First-principles data

Compound & Symmetry & System & Method & Result \\
\hline
B2 PdAl & Pm-3m, no. 221 & under biaxial strain of -1.2% in the (001) plane & HISS & density of states within about 0.2 eV of the Fermi energy 0.243 states/eV per atom; mean Fermi velocity ⟨vF⟩ 13.46 10⁵ m/s \\
rhombohedral Zn4SeTe3 & R-3m, no. 166 & in the unit cell of Sn4SeTe3 & PBEsol & density of states within about 0.2 eV of the Fermi energy 0.582 states/eV per atom \\
rhombohedral La2CoNiS6 & R-3, no. 148 & - & HSE06 & density of states within about 0.2 eV of the Fermi energy 0.372 states/eV per atom \\
rhombohedral RhPt & R-3m, no. 166 & - & r2SCAN & density of states within about 0.2 eV of the Fermi energy 1.578 states/eV per atom; mean Fermi velocity ⟨vF⟩ 4.005 10⁵ m/s \\
rhombohedral AlGa & R-3m, no. 166 & in the unit cell of MgGa & PBEsol & density of states within about 0.2 eV of the Fermi energy 0.411 states/eV per atom; mean Fermi velocity ⟨vF⟩ 13.62 10⁵ m/s; Drude ħω_p (rms average over x, y and z) 11.34 eV; ħω_p,ab 11.04 eV; Drude plasma energy ħω_p along the c axis 11.92 eV; (ρλ)_avg over directions 5.913 10⁻¹⁶ Ω m² \\
rhombohedral ZrTiSb2 & R-3m, no. 166 & - & r2SCAN & density of states within about 0.2 eV of the Fermi energy 0.834 states/eV per atom; mean Fermi velocity ⟨vF⟩ 3.480 10⁵ m/s; Drude ħω_p (rms average over x, y and z) 3.907 eV; ħω_p,ab 3.860 eV; Drude plasma energy ħω_p along the c axis 4.000 eV; (ρλ)_avg over directions 13.99 10⁻¹⁶ Ω m² \\
orthorhombic Y2NiZnSi2 & Pmm2, no. 25 & - & PBEsol & density of states within about 0.2 eV of the Fermi energy 0.644 states/eV per atom; VRH shear modulus G 53.38 GPa; Young's modulus E in the Hill approximation 135.8 GPa; Drude ħω_p (rms average over x, y and z) 3.726 eV; (ρλ)_avg over directions 15.26 10⁻¹⁶ Ω m²; isotropic Poisson ratio (VRH) 0.272 \\
rhombohedral SrNiZnGa & R3m, no. 160 & - & HSE06 & density of states within about 0.2 eV of the Fermi energy 0.430 states/eV per atom; mean Fermi velocity ⟨vF⟩ 5.901 10⁵ m/s; VRH shear modulus G 22.28 GPa; Young's modulus E in the Hill approximation 58.81 GPa; stiffness matrix element C11 124.9 GPa; stiffness matrix element C12 49.95 GPa \\
tetragonal YTiGe & P4/nmm, no. 129 & in the unit cell of YZrGe & PBEsol & density of states within about 0.2 eV of the Fermi energy 1.067 states/eV per atom \\
tetragonal Ti3Co2Cu & P4/mmm, no. 123 & under biaxial strain of -1.5% in the (001) plane & PBEsol & density of states within about 0.2 eV of the Fermi energy 1.198 states/eV per atom; spin polarization near EF 15.02 %; max. atomic spin moment ms 0.622 μ_B; total energy per atom referenced to zero strain 2.495 meV atom⁻¹; average in-plane stress (tensile positive) -1.786 GPa \\
tetragonal ReFe2Ni & P4/mmm, no. 123 & at 2.5 GPa & PBEsol+SOC & density of states within about 0.2 eV of the Fermi energy 1.259 states/eV per atom; max. atomic spin moment ms 1.167 μ_B; maximum magnitude of the site-projected orbital moment 0.079 μ_B \\
BaCdAgGe2 & I-4m2 & - & HISS+SOC & density of states within about 0.2 eV of the Fermi energy 0.209 states/eV per atom \\